## amorphous InGaZnO4 of low density (5.24 g/cm³), Ga atom (with a share of the trapped electrons; neighbours O at 1.91, 1.92 and 1.92 Å; nearest metal Zn at 2.51 Å; 1.6 Å from the defect) at an O vacancy (charge 0; the missing O was bonded to 1 Ga and 3 Zn; nearest metals Ga at 1.6 Å, Zn at 1.7 Å, Zn at 2.5 Å, Zn at 2.6 Å and Zn at 3.7 Å)
DFT-r2SCAN results
remark: a learned potential made the glass
additional s electron count in the atom's sphere compared with its defect-free value: 0.12